DFT results

At the r2SCAN+SOC level, Cu(Pt) (next to 4 Ge, 3 Pd and 3 Pt) in Ge2 Ni1 Pd1 Pt2 (P3m1, trigonal) (substitution level 1/12) shows a density of states within about 0.4 eV of the Fermi level of 0.339 states/eV per atom. At the r2SCAN+SOC level, V(Ca)⁰ (20-fold site) in Al2 Ca3 Pt7 (C2/m, monoclinic) (36-atom simulation cell) shows a density of states within about 0.4 eV of the Fermi level of 0.437 states/eV per atom.